Computed values

| Crystal | System | Method | Remark | Electric quadrupole coupling constant C_Q of the O-17 nucleus [MHz] |
|---|---|---|---|---|
| amorphous InGaZnO4 with a low mass density of 5.24 g cm⁻³ | O atom (bonded to 2 Ga and 1 Zn; 2.83 Å from the defect) at interstitial H (charge -1; as a hydroxyl; nearest metals Zn at 2.4 Å, Zn at 2.4 Å, Ga at 2.7 Å, In at 3.0 Å and Zn at 3.4 Å) | LAK on r²SCAN geometries | such values missed their lab check; a learned potential made the glass; metals trap two of the electrons, and in HSE06 such forms are almost never as stable as charge +1; includes a lasting rearrangement of the glass | 4.76 |